First-principles data

## Na5LiCl3Br3 (P1, no. 1)
WC results
remark: doubtful: it includes the strain energy of another functional's geometry
energy of mixing from Li2ClBr and Na2ClBr in the P-4m2 structure: 3.116 meV/atom

## MgCu2Ga (P4/mmm, no. 123), +2.4% shear, axes [100] and [001]
r2SCAN results
lowest optical phonon at the zone centre (negative if imaginary): 89.49 cm⁻¹

## BaLi2HfSe3S (Cm, no. 8)
HSE06 results
electron effective mass: 0.73 electron masses

## Zr6MnIn2 (P-62m, no. 189)
SevenNet-l3i5 (machine-learned potential) results
elastic constant C11: 140.6 GPa
elastic constant C12: 99.20 GPa
elastic constant C13: 91.77 GPa
elastic constant C33: 137.5 GPa
elastic constant C44: -5.23 GPa

## Ba6ZrS8 (Fm-3m)
revTPSS results
remark: doubtful: it includes the strain energy of another functional's geometry
formation energy: -2.10 eV per atom

## HfGeTe (P4/nmm, no. 129)
optB88-vdW results
formation energy: -0.65 eV per atom

## Ca2RhAgN (P4/mmm, no. 123)
PET-OMat-S (machine-learned potential) results
elastic constant C44: 28.63 GPa
Poisson's ratio (Hill average): 0.269
longitudinal speed of sound in a polycrystal: 4.930 km/s
transverse speed of sound in a polycrystal: 2.771 km/s
elastic Debye temperature: 340.4 K

## Rb2VI3F (Immm, no. 71)
HSEsol results
magnetic moment: 0.43 μB per atom

## RuPtO4 (Cmmm, no. 65)
SevenNet-0 (machine-learned potential) results
bulk modulus: 256 GPa

## Li2CuNi5 (I4/mmm, no. 139)
PET-OMat-S (machine-learned potential) results
transverse speed of sound in a polycrystal: 2.726 km/s
elastic Debye temperature: 410.1 K

## Ca2TaNO3 (Cmcm)
LDA results
remark: doubtful: it includes the strain energy of another functional's geometry
formation energy: -2.93 eV per atom

## Sc6AlGaN2 (Fm-3m, no. 225)
rSCAN results
density of states within about 0.4 eV of the Fermi level: 0.433 states/eV per atom

## SnSi3O8 (Immm, no. 71), lattice fixed to that of SnGe3O8
HSE06+BSE results
refractive index at 589 nm with excitons: 1.958

## HfPdCu (P4/nmm, no. 129)
HSE12+SOC results
volume: 16.1 Å³ per atom

## SrCa3Pt6Cu2 (R3m, no. 160)
r2SCAN results
density: 11.34 g/cm³
mean distance to the nearest neighbour: 2.766 Å
lattice constant a: 5.507 Å
lattice constant c: 25.19 Å
mean distance from Ca to its 16 nearest neighbours: 3.189 Å
mean distance from Sr to its 16 nearest neighbours: 3.208 Å

## BeZn2STe2 (P6_3mc, no. 186)
PBEsol results
volume: 23.0 Å³ per atom